compound, functional, remark, ΔHf [eV atom⁻¹]
2H-SiGe, LDA, doubtful: it includes the strain energy of another functional's geometry, 0.04